First-principles data

compound  symmetry  functional  remark  alloy formation enthalpy from the F-43m parent compounds Sc5CuS8 and Sc5CuSe8 [meV/atom]
Sc5CuSe6S2  R3m  B1WC  doubtful: it includes the strain energy of another functional's geometry  2.901